First-principles data

At the DFT-HSE06 level, CaNi<sub>2</sub>F<sub>6</sub> (P-31m) shows a highest Ni on-site moment magnitude within atom-centered spheres of 1.76 Bohr magnetons.
According to DFT-r2SCAN, SrMgPdGa<sub>2</sub> (Imm2) has an interband part of Im ε(ω) at a photon energy of 3 eV of 8.6 and an interband part of Im ε(ω) at a photon energy of 5 eV of 4.1.
At the r2SCAN+U shifted to the HSE06 gap level, Ti<sub>11</sub>O<sub>18</sub> (P1) shows a long-wavelength limit of the optical refractive index n<sub>∞</sub> of 2.57, a high-frequency dielectric constant of 6.62, an index of refraction n for 589 nm light of 2.65, a long-wavelength birefringence of 0.171, a Δn at 589 nm of 0.438 and a direct optical absorption onset E<sub>onset</sub> at 1 μm⁻¹ of 1.57 eV.
At the DFT-r2SCAN level, FeTiTe<sub>3</sub> (P2<sub>1</sub>/m) shows a mean Fe spin magnetic moment including the spin polarization it induces of 3.44 Bohr magnetons and a mean Ti spin magnetic moment including the spin polarization it induces of 0.25 Bohr magnetons.